Computed values

crystal  symmetry  case  theory  result
cubic HfNF  F-43m  -  vdW-DF-C09  Poisson's ratio (Hill average) 0.383; longitudinal speed of sound in a polycrystal 5.161 km/s; transverse speed of sound in a polycrystal 2.251 km/s; elastic Debye temperature 337.5 K
epsilon-Au<sub>3</sub>In  -  under uniaxial strain of +1.6% in the [100] direction  PBEsol  density of states within about 0.2 eV of the Fermi level 0.314 states/eV per atom; energy relative to the unstrained cell 0.679 meV/atom; uniaxial stress, positive in tension 0.887 GPa